* a-InGaZnO$_4$ at a low density of 5.24 g/cm³, In atom (with a share of the trapped electrons; neighbours O at 2.15, 2.26 and 2.30 Å; nearest metal In at 2.97 Å; 2.27 Å from the defect) at an O vacancy holding one H (charge -1; as H on metal; the missing O was bonded to 2 In and 2 Zn; nearest metals Zn at 2.1 Å, In at 2.2 Å, In at 2.3 Å, Zn at 2.3 Å and Ga at 3.4 Å): HSE06 ΔSCF on r²SCAN geometries (remark: not checked against measurements; a learned potential made the glass; it may ionize in a larger cell; metals trap two of the electrons, and in HSE06 such forms are almost never as stable as charge +1; without the cell's charged background, about 0.2 eV higher per unit of positive charge) In 3d chemical shift in binding energy, referenced to the average of all In sites in the defect-free film -0.29 eV